First-principles data

crystal; symmetry; system; functional; result
SrLaPt2Ga2; P-3m1; -; LDA (VWN); DOS within ~0.2 eV of E_F 0.619 states/eV per atom
SnGe6Si; P3m1; at 0.5 GPa; N12; computed band gap 0.00 eV